First-principles data

Within DFT (LDA), monoclinic Hf₀.₇₅Zr₀.₂₅O₂ (P21/c) (zero external stress, random alloy modelled by one Hf₂₄Zr₈O₆₄ SQS) (remark: not checked against measurements) is found to have an average ion-clamped dielectric constant ε∞ of 5.06.
6.25 cat.% Y-doped tetragonal (P42/nmc) HfO₂ with charge-compensating vacancies on 1.56% of the oxygen sites and the dopants filling consecutive cation planes perpendicular to the c axis of the polar phase (no applied stress or strain, modeled with a Hf₃₀Y₂O₆₃ cell) was studied in hybrid DFT (HSE06) (remark: not checked against measurements; the tetragonal cell is distorted, and is tetragonal only on average; the cell is held, and may deform if free), where its average ion-clamped dielectric constant ε∞ equals 4.40.
aluminum and tantalum co-doped tetragonal-phase HfO₂ (P42/nmc), at 6.25% and 6.25% of cation sites, respectively (zero external stress, random alloy modelled by one Hf₂₈Al₂Ta₂O₆₄ SQS) was studied in hybrid DFT (HSE06) (remark: not checked against measurements; the tetragonal cell is distorted, and is tetragonal only on average), where its average ion-clamped dielectric constant ε∞ equals 4.32.
polar orthorhombic (Pca21) Hf0.5Zr0.5O2 with Gd on 12.5% of the cation sites, Ti on 6.25% of the cation sites and compensating vacancies on 3.12% of the O sites (stress-free, one quasi-random Hf13Zr13Gd4Ti2O62 cell) was studied in DFT (r2SCAN) (remark: not checked against measurements; the polar phase is strongly distorted), where its average ion-clamped dielectric constant ε∞ equals 4.84.
ZrO₂ in the monoclinic P21/c phase, Ta substituting on 3.12% of cation sites and N on 1.56% of anion sites (zero external stress, random alloy modelled by one Zr₃₁TaO₆₃N SQS) was studied in DFT (PBEsol) (remark: not checked against measurements), where its average ion-clamped dielectric constant ε∞ equals 5.40.
Within r2SCAN+rVV10, gadolinium and tantalum co-doped tetragonal-phase ZrO₂ (P42/nmc), at 3.12% and 3.12% of cation sites, respectively (zero external stress, random alloy modelled by one Zr₃₀GdTaO₆₄ SQS) (remark: not checked against measurements) is found to have an average ion-clamped dielectric constant ε∞ of 5.09.
polar orthorhombic (Pca21) HfO2 with Cr on 6.25% of the cation sites and compensating vacancies on 1.56% of the O sites (stress-free, one quasi-random Hf30Cr2O63 cell) was studied in DFT (LDA) (remark: not checked against measurements), where its average ion-clamped dielectric constant ε∞ equals 5.28.
polar orthorhombic (Pca21) Hf₀.₇₅Zr₀.₂₅O₂ with La on 12.5% of the cation sites and compensating vacancies on 3.12% of the O sites (zero external stress, random alloy modelled by one Hf₂₁Zr₇La₄O₆₂ SQS) was studied in DFT (LDA) (remark: not checked against measurements), where its average ion-clamped dielectric constant ε∞ equals 5.16.